According to r²SCAN, orthorhombic LaTiO3 (-1.6% uniaxial strain parallel to [001]) has a mean density of states in a window of roughly ±0.4 eV centred on EF of 0.471 states/eV per atom, a strain energy of 1.806 meV per atom and a uniaxial tensile stress (negative in compression) of -2.779 GPa.
According to r²SCAN, ZrTiSi [Pnma, no. 62] has a mean density of states in a window of roughly ±0.4 eV centred on EF of 0.874 states/eV per atom.
According to r²SCAN, LiTi2PbO6 [C2/c] has a mean density of states in a window of roughly ±0.4 eV centred on EF of 0.172 states/eV per atom.
At the r²SCAN level, Li14MnCuO9 [P3, no. 143] (ε_biax = +3% in the (0001) plane, all other strains zero) (remark: doubtful: the run may have ended in a false, metastable or unconverged electronic or spin state) shows a mean density of states in a window of roughly ±0.4 eV centred on EF of 0.305 states/eV per atom, a spin polarization ratio near the Fermi energy of -4.76 %, a maximum site-projected spin moment of 3.760 μB, a strain energy of 11.43 meV per atom and a mean biaxial stress (tension positive) of 5.434 GPa.
According to rev-vdW-DF2, HfSnSe2Te2 [P3m1, no. 156] (in the unit cell of HfTiSe2Te2) has a mean density of states in a window of roughly ±0.4 eV centred on EF of 0.396 states/eV per atom.
According to GGA-PBEsol, Ti7Mo6 [R-3m, no. 166] (in the unit cell of Ti7Cr6) has a mean density of states in a window of roughly ±0.4 eV centred on EF of 0.774 states/eV per atom.
According to DFT-LDA, Cu9In4 [P-43m, no. 215] (at 10 gigapascals) has a mean density of states in a window of roughly ±0.4 eV centred on EF of 0.176 states/eV per atom.
At the GGA-PBEsol level, Zr3W3C5 [Cm, no. 8] ((001) in-plane biaxial strain of -2%) shows a mean density of states in a window of roughly ±0.4 eV centred on EF of 0.356 states/eV per atom, a strain energy of 15.36 meV per atom and a mean biaxial stress (tension positive) of -9.915 GPa.
At the r2SCAN+rVV10 level, TiVMn2S8 [P-1] shows a mean density of states in a window of roughly ±0.4 eV centred on EF of 0.281 states/eV per atom, a spin polarization ratio near the Fermi energy of 72.93 %, a maximum site-projected spin moment of 3.131 μB and a total energy minus that of the P-1 configuration in which 67% of pairs are unlike of 1.313 meV per atom.
At the rev-vdW-DF2+SOC level, Zr2FeIr [P4/mmm, no. 123] (FM configuration) shows a mean density of states in a window of roughly ±0.4 eV centred on EF of 0.724 states/eV per atom, a maximum site-projected spin moment of 1.075 μB and a max. abs. orbital moment on a single atom of 0.015 μB.
According to GGA-PBEsol, Ag2HgGeO4 [C2] has a mean density of states in a window of roughly ±0.4 eV centred on EF of 0.231 states/eV per atom and a ΔE relative to the Fmm2 configuration of -23.75 meV per atom.
At the WC level, TiHf2VO8 [C222] (-1% biaxial strain in the (100) plane) shows a mean density of states in a window of roughly ±0.4 eV centred on EF of 0.282 states/eV per atom, a spin polarization ratio near the Fermi energy of 94.12 % and a maximum site-projected spin moment of 0.914 μB.